{"compound": "3C-SiC", "space_group": "F-43m", "system": "Mn on Si's site, 3C polytype, charge -1, spin 2, about Cs symmetry, nucleus: Mn with 4 C at 2.01 to 2.02 Å, part of the defect and with the most spin", "method": "HSE", "Voronoi spin population of the atom [electrons]": 3.817, "integrated s spin density inside the atomic PAW sphere [electrons]": 0.029, "p-projected spin magnetization within the atom's PAW sphere [electrons]": 0.067, "Nd↑ − Nd↓ in the atom's PAW sphere [electrons]": 3.577}
{"compound": "initially bare Au(100), after adsorbing 11.9 I per nm²", "system": "1.34 nm² cell", "method": "r2SCAN+rVV10", "remark": "a lower structure may exist; a rebuilt layer, which a real surface needn't reach", "q_I from Bader charge analysis, averaged over added I with 2 Au in the first coordination shell [e]": -0.07, "mean bonded I-Au interatomic distance, added I attached to 2 Au [Å]": 2.729}
{"compound": "interstitial H near the interface of nitrided SiO2 on Si(110)", "system": "0.5 Å into the amorphous SiO2 from interface 1, bonded to 1 N at charge +1, bonded to 1 Si at charge -1, Fermi level at the VBM of Si, against H2 molecules", "method": "r²SCAN", "remark": "one site in one model; the H stays a proton, with its electrons on the stack's own atoms; not checked against measurements", "defect formation energy E_f for q = 0 [eV]": 1.19}
{"compound": "Cl transport along the symmetric Σ13 (431)[1̄11] tilt grain boundary in bcc Mo", "method": "RPBE", "remark": "the same calculation in r2SCAN missed its lab check", "migration barrier of the Cl_Mo–V_Mo complex in the [1̄11] direction [eV]": 1.69, "migration barrier of the Cl_Mo–V_Mo complex in the [25̄7] direction [eV]": 1.92, "barrier to chlorine migration by an interstitial or interstitialcy mechanism along [1̄11] [eV]": 0.75, "barrier to chlorine migration by an interstitial or interstitialcy mechanism along [25̄7] [eV]": 2.29}
{"compound": "decomposition of adsorbed Rh(Me-amd)(CO)₂ into Rh(CH₃NC(CH₃)NCH₂)(CO)₂* plus H* on rhodium ((111) facet) preloaded with 11.4 Al per square nanometre", "system": "1.57 nm² cell, Me-amd: N,N'-dimethylacetamidinate", "method": "rev-vdW-DF2", "remark": "this method missed its lab check on clean surfaces' barriers; the layer has a lower arrangement that the search missed; the surface itself rearranges; the search may have missed a lower arrangement of the layer; it binds differently on the clean surface", "TS energy shift, covered minus clean surface, gas-referenced [eV]": 0.09}
{"compound": "gas-phase formation of MoClI₃ and HI from MoI₄ and HCl by protonolysis", "method": "CCSD(T)//ωB97X-D3(BJ)", "remark": "the same calculation in ωB97M-V missed its lab check on activation energies; part of the path wasn't followed, so the barrier may be higher; its basis overbinds saddles with such heavy atoms, so the barrier is probably too low", "activation enthalpy at 298 K relative to the separated reactants on the triplet surface [kJ/mol]": 46.2}
{"compound": "hexagonal BN", "system": "Mg–C complex (Mg_{B}–C_{N}), at the measured lattice, charge +1, spin 1/2, about Cs symmetry, nucleus: B with 2 N at 1.42 to 1.45 Å and 1 C at 1.49 Å, 2.93 Å from the atom with the most spin, mean of 2 alike", "method": "HSE", "nuclear quadrupole coupling constant of ¹¹B [MHz]": 3.81, "η_EFG": 0.20, "Voronoi spin population of the atom [electrons]": -0.003, "integrated s spin density inside the atomic PAW sphere [electrons]": 0.002, "p-projected spin magnetization within the atom's PAW sphere [electrons]": 0.005}
{"compound": "Si₂₈B₂₄N₅₄C₈H₁₀ model of amorphous SiBCN with 8 at.% hydrogen", "system": "reaction Si-N + HBr → Si-Br + H-N of one molecule with one Si-N bond, at one 1.66 Å bond picked as typical, with the attacked Si bonded to 3 N and 1 C, and the leaving N to 1 B and 1 Si at an angle of 144° to the bond, in the product", "method": "r2SCAN+rVV10", "remark": "the glass is a bond-switching model; other bonds change too; the molecule splits at another bond first; the attacked bond doesn't fully break", "separation between the Si under attack and the departing N [Å]": 1.77, "distance between the attacked Si and the Br of the molecule [Å]": 2.81, "distance of the transferred hydrogen atom from the molecule's bromine atom [Å]": 3.60, "distance of the transferred hydrogen atom from the leaving nitrogen atom [Å]": 1.02}
{"compound": "Al-terminated θ-CuAl₂(001)/Ta-terminated TaN(0001) (WC type) coincidence interface with Cl on the Cu site", "system": "substituting on the most open Cu site, one solute atom per 1.08 nm², matched at 3:15 surface cells, rotated by 15°, TaN strained by 0.1% and -3.7%", "method": "r²SCAN", "remark": "not checked against measurements; an idealized interface, with no sites tried inside the TaN; the solute relaxes over 1 Å off that site", "segregation energy from its most stable form, off the lattice sites beside an empty Cu site, in bulk CuAl2 (negative if bound) [eV]": -1.67}
{"compound": "NiGe", "space_group": "Pnma", "system": "MnP-type structure, axes b < a < c, in tension along [010], other stresses relaxed", "method": "r²SCAN", "lateral strain normal to both the tensile axis and [100] at 1% elongation [%]": -0.3, "lateral strain normal to both the tensile axis and [100] at 2.5% elongation [%]": -0.6, "lateral strain normal to both the tensile axis and [100] at 5% elongation [%]": -1.2, "lateral strain normal to both the tensile axis and [100] at 7.5% elongation [%]": -1.9, "lateral strain normal to both the tensile axis and [100] at 8.8% elongation [%]": -2.2, "lateral strain normal to both the tensile axis and [100] at 10% elongation [%]": -2.5}
{"compound": "O adatom on W(211)", "method": "GGA-PBEsol", "adatom–W bond length (shortest) at the most stable site [Å]": 1.92, "elevation above the unadsorbed surface's outermost atom at the energetically lowest site [Å]": 1.46, "Bader charge in the ground-state adsorption site [e]": -1.05, "abs(ms) of the adatom from Hirshfeld partitioning, lowest-energy adsorption site [Bohr magnetons]": 0.00}
{"compound": "dissociation of adsorbed N₂H₄ into 2 NH₂* on Ru(101̄5) precovered with 1.8 EtCp nm⁻²", "system": "1.69 nm² cell", "method": "harmonic transition-state theory on rev-vdW-DF2", "remark": "this method missed its lab check on clean surfaces' barriers; any barrier to entering the layer is left out", "log10 of the probability of reaction per impinging gas molecule at 300 °C, provided the layer does not block it": 0.0}